Simulation summary

rev-vdW-DF2 run on Al(C2H5)2Cp adsorbed on Al/Cu-terminated η2-CuAl(001) (axes b < c < a) (remark: an adsorbate's ring lies on the surface, and has nearly left its metal) finished: ΔZPE_ads = -0.05 eV, q_ads (Bader) = -1.49 e, work function change upon adsorption at one adsorbate per 1.48 nm² = -0.27 eV, highest-frequency harmonic mode of the adsorbate = 3077 cm-1